Simulation summary

MgZn3O4 in Cm, (010) surface, 4.9 Å film by PBEsol => ionization energy 5.83 eV
SnO₂ in P3₂21 by r2SCAN => lattice constant a 5.271 Å, lattice constant c 6.246 Å, density 4.996 g/cm³, mean distance to the nearest neighbour 1.946 Å, shortest distance between two atoms 1.946 Å; vs measured: SnO2 (tetragonal, P42/mnm): density 6.85 g/cm³ (298 K)
Al₃Ga₂InP₆ in Cm by PBE+D3(BJ) (remark: doubtful: it includes the strain energy of another functional's geometry) => formation energy -0.45 eV/atom
CdAuLi₂ in Fm3̄m, Hg substituting for Au, with 25% mercury by r²SCAN+D3(BJ) (remark: doubtful) => density of states within about 0.4 eV of the Fermi level 0.317 states/eV per atom
SnPb₄S₄Se in I4mm by r²SCAN+rVV10 (remark: doubtful: it includes the strain energy of another functional's geometry) => formation energy -0.67 eV/atom
KCsSe(110) slab in F4̄3m, 5.7 Å thick by PBEsol => electron affinity 1.39 eV
Pb5S4Se in Immm, (010) surface, 11.9 Å film by revTPSS => calculated smallest direct gap 1.161 eV
BAlN₂(112̄0) slab in P3m1, 5.7 Å thick by HSE06 => calculated band gap 3.45 eV
Cs₂Se₃(100) slab in Cmc2₁, 8.1 Å thick by PW91 => ionization energy 4.42 eV
NbTiO₄(010) slab in Cmmm, 3.4 Å thick by PBE => work function 5.25 eV
Bi₄Sb₂Te₉ in C2/m by PET-OMAD-S+D3(BJ) (machine-learned potential) => shear modulus (Hill average) 19.79 GPa, Young's modulus (Hill average) 51.54 GPa
Zn₃Li in P6₃/mmc, Ga substituting for Li, 1 in every 6 substituted by PET-MAD-S 1.6 (machine-learned potential) => substitution energy 0.84 eV
Sn₂GeSi₅ in Amm2 by GFN1-xTB (tight binding) => longitudinal speed of sound in a polycrystal 5.591 km/s, transverse speed of sound in a polycrystal 2.829 km/s, elastic Debye temperature 325.1 K
ThSbTe(100) slab in P4/nmm, 4.4 Å thick by PBEsol => surface energy 0.79 J/m2
Ag2ClBr in R-3m, (11-20) surface, 8.1 Å film by HSE06@PBE => calculated band gap 2.48 eV
B₂NP in P3m1 by PBEsol => formation energy -0.34 eV/atom
CsLi3S2 in P-3m1, As substituting for S, 1 in 12 by PBEsol (remark: doubtful: it includes the strain energy of another functional's geometry) => substitution energy 3.23 eV
PdCo(110) slab in Pmmm, 4.2 Å thick by MEAM (force field) => surface energy 1.72 J/m2
ZnNi₂Ge in Fm3̄m, neutral Ni-on-Zn antisite defect, simulation box of 32 atoms by r2SCAN => mean outward shift of the defect site's first shell of neighbours 0.011 Å, largest shift of a host atom 0.053 Å
MoW₆N₇ in P6̄m2 by PBEsol => density of states within about 0.4 eV of the Fermi level 0.511 states/eV per atom
ReVMo₂S₈ in Pmm2, neutral Mo vacancy (site 2 of 2), 24-atom simulation cell, with respect to the elemental phases by LDA (remark: doubtful: it includes the strain energy of another functional's geometry) => formation energy 6.00 eV
rock salt LiCl(110) slab in Fm3̄m, 16.1 Å thick by PBEsol => distance between the film's outermost nuclei 14.38 Å
ReSTe(001) slab in F4̄3m, 15.3 Å thick by PET-OMAD-S (machine-learned potential) => surface energy 0.55 J/m2
SiGe in Cm, B substituting for Si (site 4 of 5), 1 in every 15 substituted by PW91 (remark: doubtful: it includes the strain energy of another functional's geometry) => substitution energy 0.78 eV